Relaxed structures from a DFT study of Si at the coincidence interface of Mo(110) with N-terminated WC-type TaN(0001)

They can include metastable forms and reference structures, such as a clean host or a free molecule. Learned potentials proposed many of the starting structures, and made any amorphous part.

A periodic cell (Mo88N56SiTa42), relaxed in r2SCAN with the first 43 atoms held:
187
Lattice="0 7.7175 0 -13.6428 0 0 0.6107 1.8029 22.695" pbc="T T T"
Ta -2.503 2.002 19.205
Ta -5.38 2.527 19.199
Ta -0.578 4.255 19.222
Ta -3.467 4.739 19.202
Ta -6.343 5.292 19.223
Ta -1.54 6.986 19.209
Ta -4.421 7.488 19.194
Ta -7.311 8.058 19.226
Ta 0.396 9.234 19.241
Ta -8.296 3.112 19.259
Ta -11.268 3.704 19.316
Ta -9.288 5.874 19.284
Ta -12.262 6.477 19.276
Ta -10.272 8.638 19.3
N -6.949 1.996 20.497
N -7.91 4.771 20.52
N -5.987 6.945 20.514
N -8.869 7.511 20.513
N -9.873 2.564 20.58
N -13.005 3.226 20.629
N -2.207 3.646 20.614
N -5.044 4.138 20.58
N -0.305 5.943 20.621
N -3.147 6.373 20.606
N -12.034 8.201 20.637
N -1.248 8.647 20.626
N -4.09 9.1 20.596
N -10.993 5.407 20.696
Mo -2.553 1.939 22.058
Mo -5.4 2.187 22.071
Mo -0.736 4.326 22.074
Mo -3.5 4.634 22.053
Mo -12.505 6.724 22.143
Mo -1.613 6.983 22.061
Mo -4.436 7.294 22.051
Mo 0.211 9.377 22.099
Mo -10.798 1.793 22.237
Mo -8.129 2.03 22.219
Mo -9.119 4.539 22.16
Mo -6.352 4.677 22.176
Mo -9.86 7.12 22.222
Mo -7.203 7.239 22.205
Mo -11.783 4.179 22.285
Mo -2.375 1.4 1.633
Mo -7.849 1.478 1.629
Mo -5.093 1.478 1.614
Mo -3.273 4.006 1.615
Mo -6.008 4.055 1.607
Mo -1.458 6.508 1.64
Mo -6.919 6.625 1.628
Mo -4.183 6.605 1.612
Mo -11.493 3.924 1.747
Mo -0.558 3.905 1.689
Mo -8.78 4.021 1.658
Mo -12.417 6.469 1.738
Mo -9.675 6.573 1.738
Mo -13.319 1.312 1.759
Mo -10.589 1.39 1.765
Mo -9.646 2.684 3.939
Mo -6.926 2.738 3.886
Mo -4.206 2.745 3.859
Mo -1.492 2.723 3.915
Mo -13.318 5.27 3.944
Mo -10.563 5.255 3.95
Mo -7.818 5.283 3.908
Mo -5.105 5.321 3.871
Mo -2.395 5.304 3.892
Mo -8.737 7.844 3.933
Mo -6.015 7.891 3.871
Mo -3.301 7.88 3.878
Mo -0.597 7.862 3.946
Mo -12.408 2.691 3.972
Mo -11.484 7.826 3.97
Mo -7.826 1.381 6.128
Mo -5.117 1.422 6.096
Mo -2.418 1.474 6.147
Mo -8.744 3.962 6.143
Mo -6.002 3.955 6.102
Mo -3.292 4.029 6.106
Mo -9.656 6.53 6.144
Mo -6.919 6.535 6.101
Mo -4.207 6.583 6.106
Mo -1.49 6.593 6.143
Mo -13.311 1.427 6.167
Mo -10.579 1.395 6.161
Mo -11.488 3.975 6.166
Mo -0.578 4.026 6.162
Mo -12.405 6.565 6.17
Mo -9.648 2.595 8.345
Si -4.118 2.789 8.275
Mo -7.841 5.161 8.328
Mo -5.118 5.239 8.324
Mo -8.751 7.735 8.335
Mo -6.035 7.756 8.349
Mo -3.313 7.957 8.339
Mo -6.903 2.603 8.368
Mo -12.373 2.685 8.41
Mo -1.452 2.796 8.388
Mo -10.548 5.178 8.383
Mo -13.276 5.302 8.417
Mo -2.4 5.394 8.381
Mo -11.45 7.788 8.399
Mo -0.568 7.914 8.404
Mo -10.272 1.037 10.636
Mo -13.17 1.423 10.628
Mo -2.484 1.773 10.569
Mo -5.36 2.59 10.588
Mo -8.335 3.247 10.634
Mo -11.246 3.749 10.639
Mo -0.496 4.116 10.62
Mo -3.408 4.622 10.635
Mo -6.38 5.402 10.643
Mo -9.312 6.017 10.639
Mo -12.207 6.452 10.637
Mo -1.444 6.804 10.61
Mo -4.387 7.347 10.64
Mo -7.354 8.177 10.65
N -4.125 1.406 12.003
N -7.043 2.085 12.03
N -2.143 3.592 12.032
N -5.115 4.216 12.031
N -3.116 6.326 12.015
N -1.183 8.574 12.012
N -9.955 2.642 12.064
N -12.86 3.111 12.059
N -8.035 4.849 12.062
N -10.921 5.379 12.067
N -0.183 5.835 12.056
N -6.097 7.011 12.056
N -8.995 7.613 12.065
N -11.888 8.106 12.064
Ta -2.488 1.971 13.43
Ta -5.413 2.559 13.437
Ta -3.463 4.727 13.444
Ta -1.509 6.941 13.445
Ta -4.442 7.503 13.441
Ta -13.203 1.458 13.461
Ta -8.337 3.156 13.467
Ta -11.255 3.694 13.479
Ta -0.534 4.196 13.455
Ta -6.398 5.335 13.46
Ta -9.313 5.915 13.478
Ta -12.229 6.437 13.474
Ta -7.367 8.11 13.464
Ta -10.285 8.668 13.479
N -4.111 1.447 14.875
N -7.037 2.028 14.903
N -9.961 2.59 14.93
N -12.875 3.119 14.915
N -2.158 3.647 14.883
N -5.087 4.208 14.886
N -8.015 4.789 14.918
N -10.933 5.34 14.932
N -0.206 5.867 14.903
N -3.133 6.402 14.879
N -6.063 6.977 14.897
N -8.989 7.551 14.925
N -11.904 8.091 14.924
N -1.183 8.615 14.887
Ta -2.485 2.001 16.32
Ta -5.409 2.553 16.323
Ta -0.536 4.22 16.343
Ta -3.459 4.754 16.32
Ta -6.386 5.315 16.339
Ta -1.511 6.969 16.329
Ta -4.433 7.51 16.318
Ta -7.361 8.078 16.348
Ta 0.438 1.471 16.355
Ta -8.336 3.123 16.364
Ta -11.258 3.683 16.388
Ta -9.312 5.883 16.378
Ta -12.232 6.437 16.374
Ta -10.286 8.644 16.383
N -4.101 1.44 17.746
N -3.132 6.404 17.749
N -7.024 2.006 17.766
N -9.961 2.576 17.825
N -12.886 3.144 17.805
N -2.164 3.659 17.759
N -5.074 4.197 17.754
N -8.004 4.77 17.788
N -10.941 5.338 17.837
N -0.218 5.891 17.785
N -6.045 6.956 17.755
N -8.984 7.528 17.802
N -11.915 8.103 17.817
N -1.192 8.634 17.769

A periodic cell (Mo88N56SiTa42), relaxed in r2SCAN with the first 43 atoms held:
187
Lattice="0 7.7175 0 -13.6428 0 0 0.6107 1.8029 22.695" pbc="T T T"
Ta -2.503 2.002 19.205
Ta -5.38 2.527 19.199
Ta -0.578 4.255 19.222
Ta -3.467 4.739 19.202
Ta -6.343 5.292 19.223
Ta -1.54 6.986 19.209
Ta -4.421 7.488 19.194
Ta -7.311 8.058 19.226
Ta 0.396 9.234 19.241
Ta -8.296 3.112 19.259
Ta -11.268 3.704 19.316
Ta -9.288 5.874 19.284
Ta -12.262 6.477 19.276
Ta -10.272 8.638 19.3
N -6.949 1.996 20.497
N -7.91 4.771 20.52
N -5.987 6.945 20.514
N -8.869 7.511 20.513
N -9.873 2.564 20.58
N -13.005 3.226 20.629
N -2.207 3.646 20.614
N -5.044 4.138 20.58
N -0.305 5.943 20.621
N -3.147 6.373 20.606
N -12.034 8.201 20.637
N -1.248 8.647 20.626
N -4.09 9.1 20.596
N -10.993 5.407 20.696
Mo -2.553 1.939 22.058
Mo -5.4 2.187 22.071
Mo -0.736 4.326 22.074
Mo -3.5 4.634 22.053
Mo -12.505 6.724 22.143
Mo -1.613 6.983 22.061
Mo -4.436 7.294 22.051
Mo 0.211 9.377 22.099
Mo -10.798 1.793 22.237
Mo -8.129 2.03 22.219
Mo -9.119 4.539 22.16
Mo -6.352 4.677 22.176
Mo -9.86 7.12 22.222
Mo -7.203 7.239 22.205
Mo -11.783 4.179 22.285
Mo -2.378 1.418 1.63
Mo -7.858 1.487 1.625
Mo -5.093 1.491 1.62
Mo -3.276 4.021 1.613
Mo -6.012 4.067 1.608
Mo -6.92 6.64 1.626
Mo -4.187 6.62 1.608
Mo -0.558 3.919 1.682
Mo -8.78 4.034 1.661
Mo -12.417 6.478 1.736
Mo -1.464 6.518 1.65
Mo -9.679 6.584 1.738
Mo -13.326 1.327 1.761
Mo -10.589 1.4 1.764
Mo -11.497 3.938 1.75
Mo -9.653 2.712 3.942
Mo -6.928 2.765 3.881
Mo -4.215 2.775 3.865
Mo -1.511 2.758 3.928
Mo -13.321 5.293 3.948
Mo -7.831 5.317 3.901
Mo -2.399 5.327 3.893
Mo -5.114 5.351 3.864
Mo -8.73 7.867 3.936
Mo -6.02 7.925 3.871
Mo -3.303 7.909 3.882
Mo -0.59 7.877 3.934
Mo -12.411 2.712 3.969
Mo -10.565 5.278 3.952
Mo -11.486 7.851 3.97
Mo -7.83 1.43 6.12
Mo -5.119 1.473 6.094
Mo -2.401 1.486 6.122
Mo -8.745 3.991 6.138
Mo -6.026 4.03 6.097
Mo -3.327 4.085 6.135
Mo -9.662 6.573 6.147
Mo -6.909 6.563 6.123
Mo -4.209 6.636 6.1
Mo -1.492 6.638 6.147
Mo -10.578 1.425 6.155
Mo -13.324 1.466 6.171
Mo -11.5 4.01 6.168
Mo -0.585 4.045 6.159
Mo -12.408 6.59 6.169
Mo -9.658 2.639 8.348
Mo -4.223 2.836 8.304
Mo -7.827 5.224 8.346
Si -5.065 5.391 8.286
Mo -8.754 7.783 8.335
Mo -12.369 2.712 8.412
Mo -6.939 2.668 8.361
Mo -1.493 2.844 8.394
Mo -10.556 5.22 8.364
Mo -13.302 5.333 8.413
Mo -2.387 5.428 8.369
Mo -11.462 7.812 8.397
Mo -6.04 7.862 8.35
Mo -0.559 7.947 8.413
Mo -3.313 8.02 8.353
Mo -10.268 1.026 10.639
Mo -13.165 1.433 10.632
Mo -2.411 1.789 10.604
Mo -5.344 2.431 10.646
Mo -11.234 3.751 10.635
Mo -0.488 4.112 10.618
Mo -3.471 4.495 10.571
Mo -6.342 5.345 10.602
Mo -9.295 5.996 10.635
Mo -12.205 6.452 10.637
Mo -1.459 6.817 10.612
Mo -4.364 7.371 10.634
Mo -7.353 8.153 10.649
Mo -8.324 3.214 10.651
N -4.095 1.349 12.007
N -2.153 3.583 12.003
N -5.105 4.162 12.017
N -8.01 4.834 12.04
N -3.117 6.32 12.021
N -6.088 6.97 12.039
N -1.149 8.556 12.047
N -7.068 2.043 12.064
N -9.954 2.63 12.066
N -12.852 3.107 12.061
N -10.915 5.372 12.064
N -0.183 5.83 12.052
N -8.994 7.591 12.066
N -11.882 8.102 12.065
Ta -2.48 1.958 13.437
Ta -5.414 2.534 13.447
Ta -3.459 4.71 13.428
Ta -6.385 5.31 13.448
Ta -1.504 6.927 13.446
Ta -4.435 7.471 13.443
Ta -13.196 1.451 13.467
Ta -8.335 3.139 13.473
Ta -11.251 3.687 13.479
Ta -0.53 4.189 13.453
Ta -9.305 5.899 13.474
Ta -12.222 6.427 13.473
Ta -7.366 8.084 13.467
Ta -10.28 8.654 13.48
N -4.105 1.429 14.877
N -7.035 2.011 14.906
N -9.958 2.579 14.932
N -12.871 3.114 14.916
N -2.155 3.637 14.879
N -5.084 4.194 14.882
N -8.009 4.777 14.916
N -10.929 5.331 14.931
N -0.202 5.857 14.903
N -3.129 6.387 14.877
N -6.059 6.957 14.894
N -8.986 7.536 14.926
N -11.9 8.082 14.926
N -1.178 8.605 14.892
Ta -2.482 1.993 16.321
Ta -5.407 2.543 16.325
Ta -0.534 4.213 16.342
Ta -3.457 4.744 16.317
Ta -6.382 5.304 16.337
Ta -1.508 6.961 16.33
Ta -4.431 7.5 16.318
Ta -7.358 8.067 16.349
Ta 0.44 1.465 16.357
Ta -8.334 3.115 16.366
Ta -11.256 3.677 16.388
Ta -9.309 5.875 16.377
Ta -12.229 6.43 16.373
Ta -10.283 8.636 16.384
N -4.099 1.435 17.746
N -3.131 6.399 17.749
N -7.023 2.001 17.766
N -9.96 2.572 17.826
N -12.885 3.141 17.805
N -2.163 3.655 17.759
N -5.072 4.192 17.753
N -8.002 4.765 17.787
N -10.94 5.334 17.836
N -0.217 5.887 17.785
N -6.044 6.951 17.755
N -8.983 7.523 17.802
N -11.914 8.099 17.817
N -1.19 8.63 17.769

A periodic cell (Mo88N56SiTa42), relaxed in r2SCAN with the first 43 atoms held:
187
Lattice="0 7.7175 0 -13.6428 0 0 0.6107 1.8029 22.695" pbc="T T T"
Ta -2.503 2.002 19.205
Ta -5.38 2.527 19.199
Ta -0.578 4.255 19.222
Ta -3.467 4.739 19.202
Ta -6.343 5.292 19.223
Ta -1.54 6.986 19.209
Ta -4.421 7.488 19.194
Ta -7.311 8.058 19.226
Ta 0.396 9.234 19.241
Ta -8.296 3.112 19.259
Ta -11.268 3.704 19.316
Ta -9.288 5.874 19.284
Ta -12.262 6.477 19.276
Ta -10.272 8.638 19.3
N -6.949 1.996 20.497
N -7.91 4.771 20.52
N -5.987 6.945 20.514
N -8.869 7.511 20.513
N -9.873 2.564 20.58
N -13.005 3.226 20.629
N -2.207 3.646 20.614
N -5.044 4.138 20.58
N -0.305 5.943 20.621
N -3.147 6.373 20.606
N -12.034 8.201 20.637
N -1.248 8.647 20.626
N -4.09 9.1 20.596
N -10.993 5.407 20.696
Mo -2.553 1.939 22.058
Mo -5.4 2.187 22.071
Mo -0.736 4.326 22.074
Mo -3.5 4.634 22.053
Mo -12.505 6.724 22.143
Mo -1.613 6.983 22.061
Mo -4.436 7.294 22.051
Mo 0.211 9.377 22.099
Mo -10.798 1.793 22.237
Mo -8.129 2.03 22.219
Mo -9.119 4.539 22.16
Mo -6.352 4.677 22.176
Mo -9.86 7.12 22.222
Mo -7.203 7.239 22.205
Mo -11.783 4.179 22.285
Mo -2.37 1.386 1.633
Mo -7.85 1.468 1.626
Mo -5.089 1.467 1.612
Mo -6.007 4.041 1.61
Mo -3.269 3.994 1.618
Mo -1.454 6.49 1.642
Mo -6.911 6.617 1.633
Mo -4.183 6.594 1.605
Mo -11.492 3.916 1.748
Mo -0.552 3.895 1.68
Mo -8.777 4.013 1.657
Mo -12.411 6.456 1.736
Mo -9.675 6.565 1.739
Mo -13.318 1.3 1.764
Mo -10.584 1.379 1.763
Mo -9.645 2.662 3.94
Mo -6.912 2.707 3.892
Mo -4.197 2.716 3.866
Mo -1.488 2.704 3.911
Mo -7.824 5.262 3.903
Mo -5.1 5.288 3.871
Mo -2.393 5.276 3.888
Mo -8.731 7.817 3.932
Mo -0.576 7.829 3.93
Mo -6.015 7.868 3.873
Mo -3.292 7.851 3.869
Mo -12.405 2.671 3.969
Mo -10.561 5.233 3.951
Mo -13.323 5.254 3.954
Mo -11.481 7.807 3.973
Mo -7.823 1.356 6.136
Mo -5.091 1.352 6.096
Mo -2.376 1.416 6.108
Mo -8.738 3.925 6.137
Mo -6.012 3.929 6.082
Mo -3.292 3.976 6.12
Mo -9.656 6.503 6.149
Mo -6.91 6.494 6.115
Mo -4.208 6.531 6.099
Mo -13.302 1.409 6.171
Mo -10.568 1.363 6.161
Mo -11.485 3.952 6.167
Mo -0.58 3.983 6.162
Mo -12.393 6.528 6.167
Mo -1.502 6.577 6.161
Mo -6.924 2.55 8.339
Mo -4.191 2.633 8.299
Mo -7.843 5.12 8.327
Mo -5.12 5.145 8.335
Mo -8.741 7.694 8.331
Si -3.182 7.894 8.273
Mo -9.64 2.553 8.363
Mo -12.351 2.657 8.416
Mo -1.481 2.758 8.398
Mo -10.538 5.156 8.385
Mo -13.285 5.265 8.412
Mo -2.398 5.345 8.369
Mo -5.983 7.709 8.385
Mo -11.45 7.758 8.401
Mo -0.524 7.875 8.402
Mo -10.287 1.04 10.638
Mo -13.177 1.42 10.628
Mo -2.451 1.878 10.631
Mo -5.406 2.648 10.638
Mo -8.353 3.279 10.641
Mo -11.248 3.748 10.64
Mo -0.487 4.102 10.617
Mo -3.429 4.58 10.634
Mo -6.387 5.424 10.646
Mo -9.314 6.031 10.637
Mo -12.214 6.446 10.635
Mo -1.503 6.789 10.58
Mo -4.376 7.55 10.579
Mo -7.37 8.214 10.636
N -4.14 1.464 12.022
N -2.147 3.595 12.023
N -5.126 4.261 12.049
N -0.215 5.85 12.023
N -3.15 6.378 12.003
N -6.077 7.05 12.023
N -1.174 8.583 12.042
N -7.075 2.104 12.057
N -9.961 2.652 12.067
N -12.864 3.115 12.062
N -8.037 4.873 12.063
N -10.927 5.385 12.065
N -8.998 7.626 12.062
N -11.896 8.109 12.063
Ta -2.494 1.988 13.446
Ta -3.472 4.758 13.44
Ta -1.52 6.954 13.437
Ta -4.443 7.528 13.43
Ta -13.211 1.465 13.464
Ta -5.429 2.587 13.452
Ta -8.348 3.173 13.474
Ta -11.264 3.705 13.48
Ta -0.54 4.208 13.454
Ta -6.401 5.362 13.457
Ta -9.32 5.93 13.478
Ta -12.237 6.445 13.47
Ta -7.371 8.127 13.46
Ta -10.291 8.677 13.479
N -4.116 1.461 14.881
N -7.045 2.041 14.907
N -9.968 2.599 14.932
N -12.88 3.128 14.915
N -2.163 3.661 14.884
N -5.092 4.229 14.89
N -8.02 4.804 14.919
N -10.939 5.349 14.931
N -0.213 5.877 14.898
N -3.141 6.419 14.875
N -6.065 6.995 14.894
N -8.994 7.562 14.925
N -11.909 8.096 14.923
N -1.188 8.625 14.89
Ta -2.489 2.01 16.323
Ta -5.413 2.564 16.326
Ta -0.54 4.227 16.342
Ta -3.463 4.764 16.32
Ta -6.389 5.326 16.339
Ta -1.514 6.976 16.328
Ta -4.437 7.521 16.317
Ta -7.365 8.087 16.348
Ta 0.434 1.477 16.356
Ta -8.341 3.132 16.366
Ta -11.263 3.689 16.388
Ta -9.316 5.892 16.378
Ta -12.236 6.443 16.372
Ta -10.29 8.65 16.384
N -4.103 1.445 17.747
N -3.134 6.41 17.749
N -7.026 2.011 17.767
N -9.963 2.58 17.826
N -12.888 3.147 17.805
N -2.166 3.664 17.76
N -5.076 4.203 17.754
N -8.006 4.775 17.788
N -10.944 5.341 17.837
N -0.22 5.894 17.785
N -6.047 6.962 17.755
N -8.986 7.533 17.802
N -11.917 8.106 17.817
N -1.193 8.637 17.77

A periodic cell (Mo88N56SiTa42), relaxed in r2SCAN with the first 43 atoms held:
187
Lattice="0 7.7175 0 -13.6428 0 0 0.6107 1.8029 22.695" pbc="T T T"
Ta -2.503 2.002 19.205
Ta -5.38 2.527 19.199
Ta -0.578 4.255 19.222
Ta -3.467 4.739 19.202
Ta -6.343 5.292 19.223
Ta -1.54 6.986 19.209
Ta -4.421 7.488 19.194
Ta -7.311 8.058 19.226
Ta 0.396 9.234 19.241
Ta -8.296 3.112 19.259
Ta -11.268 3.704 19.316
Ta -9.288 5.874 19.284
Ta -12.262 6.477 19.276
Ta -10.272 8.638 19.3
N -6.949 1.996 20.497
N -7.91 4.771 20.52
N -5.987 6.945 20.514
N -8.869 7.511 20.513
N -9.873 2.564 20.58
N -13.005 3.226 20.629
N -2.207 3.646 20.614
N -5.044 4.138 20.58
N -0.305 5.943 20.621
N -3.147 6.373 20.606
N -12.034 8.201 20.637
N -1.248 8.647 20.626
N -4.09 9.1 20.596
N -10.993 5.407 20.696
Mo -2.553 1.939 22.058
Mo -5.4 2.187 22.071
Mo -0.736 4.326 22.074
Mo -3.5 4.634 22.053
Mo -12.505 6.724 22.143
Mo -1.613 6.983 22.061
Mo -4.436 7.294 22.051
Mo 0.211 9.377 22.099
Mo -10.798 1.793 22.237
Mo -8.129 2.03 22.219
Mo -9.119 4.539 22.16
Mo -6.352 4.677 22.176
Mo -9.86 7.12 22.222
Mo -7.203 7.239 22.205
Mo -11.783 4.179 22.285
Mo -2.383 1.423 1.64
Mo -7.858 1.499 1.624
Mo -5.097 1.504 1.614
Mo -3.279 4.035 1.61
Mo -6.011 4.075 1.613
Mo -1.464 6.53 1.643
Mo -6.923 6.649 1.626
Mo -4.189 6.63 1.605
Mo -11.499 3.945 1.749
Mo -0.564 3.928 1.685
Mo -8.788 4.039 1.656
Mo -12.422 6.488 1.74
Mo -9.679 6.595 1.739
Mo -13.325 1.334 1.76
Mo -10.593 1.41 1.763
Mo -9.645 2.73 3.944
Mo -6.933 2.792 3.881
Mo -4.215 2.796 3.868
Mo -1.502 2.768 3.916
Mo -13.323 5.31 3.945
Mo -7.833 5.339 3.894
Mo -5.121 5.373 3.868
Mo -2.415 5.355 3.906
Mo -8.743 7.894 3.928
Mo -6.027 7.947 3.864
Mo -3.308 7.93 3.883
Mo -0.593 7.896 3.94
Mo -12.413 2.732 3.97
Mo -10.57 5.3 3.953
Mo -11.488 7.869 3.97
Mo -7.819 1.449 6.138
Mo -5.124 1.517 6.099
Mo -2.406 1.526 6.128
Mo -8.743 4.035 6.136
Mo -6.031 4.069 6.086
Mo -3.305 4.088 6.107
Mo -9.661 6.597 6.139
Mo -6.933 6.631 6.11
Mo -4.236 6.682 6.122
Mo -1.496 6.653 6.144
Mo -13.324 1.486 6.17
Mo -10.584 1.463 6.156
Mo -11.496 4.034 6.16
Mo -0.598 4.078 6.165
Mo -12.419 6.62 6.172
Mo -9.663 2.683 8.343
Mo -4.224 2.904 8.32
Mo -5.133 5.413 8.286
Mo -8.745 7.845 8.34
Si -6.004 7.979 8.305
Mo -3.312 8.045 8.341
Mo -12.379 2.731 8.408
Mo -6.955 2.76 8.374
Mo -1.481 2.868 8.406
Mo -10.565 5.26 8.364
Mo -7.851 5.291 8.353
Mo -13.29 5.351 8.416
Mo -2.414 5.477 8.381
Mo -11.463 7.844 8.381
Mo -0.583 7.977 8.413
Mo -10.251 1.017 10.634
Mo -13.16 1.431 10.632
Mo -2.424 1.801 10.605
Mo -5.317 2.432 10.639
Mo -11.225 3.743 10.638
Mo -0.478 4.126 10.624
Mo -3.377 4.516 10.61
Mo -12.195 6.458 10.633
Mo -1.45 6.802 10.61
Mo -4.449 7.235 10.578
Mo -7.312 8.103 10.616
Mo -8.324 3.186 10.652
Mo -6.308 5.234 10.651
Mo -9.285 5.965 10.65
N -4.094 1.343 12.014
N -7.057 2.01 12.048
N -2.114 3.564 12.037
N -5.078 4.108 12.011
N -3.121 6.316 11.998
N -6.08 6.925 12.036
N -8.972 7.581 12.048
N -1.148 8.551 12.045
N -9.951 2.611 12.069
N -12.843 3.105 12.063
N -8.033 4.795 12.073
N -10.912 5.362 12.065
N -0.173 5.826 12.056
N -11.874 8.098 12.063
Ta -2.473 1.945 13.439
Ta -5.405 2.504 13.447
Ta -3.451 4.698 13.435
Ta -1.498 6.921 13.444
Ta -4.428 7.456 13.431
Ta -13.189 1.442 13.465
Ta -8.333 3.117 13.475
Ta -11.245 3.675 13.48
Ta -0.52 4.182 13.458
Ta -6.385 5.287 13.456
Ta -9.3 5.884 13.479
Ta -12.216 6.421 13.473
Ta -7.355 8.064 13.458
Ta -10.271 8.642 13.477
N -4.1 1.415 14.876
N -7.029 1.993 14.904
N -9.954 2.568 14.932
N -12.866 3.106 14.918
N -2.149 3.628 14.884
N -5.077 4.177 14.882
N -8.006 4.762 14.919
N -10.924 5.323 14.932
N -0.197 5.853 14.905
N -3.125 6.378 14.874
N -6.055 6.944 14.891
N -8.979 7.526 14.925
N -11.894 8.075 14.925
N -1.173 8.597 14.892
Ta -2.479 1.986 16.322
Ta -5.403 2.533 16.324
Ta -0.53 4.208 16.344
Ta -3.454 4.737 16.318
Ta -6.379 5.295 16.338
Ta -1.505 6.955 16.329
Ta -4.428 7.491 16.316
Ta -7.355 8.058 16.347
Ta -13.199 1.459 16.357
Ta -8.33 3.105 16.366
Ta -11.252 3.67 16.389
Ta -9.305 5.868 16.378
Ta -12.225 6.425 16.374
Ta -10.28 8.629 16.383
N -4.098 1.43 17.746
N -3.129 6.396 17.748
N -7.021 1.995 17.765
N -9.958 2.567 17.826
N -12.883 3.138 17.805
N -2.161 3.651 17.759
N -5.071 4.187 17.753
N -8 4.76 17.787
N -10.938 5.33 17.837
N -0.215 5.884 17.786
N -6.042 6.946 17.754
N -8.981 7.519 17.801
N -11.912 8.096 17.817
N -1.189 8.627 17.77
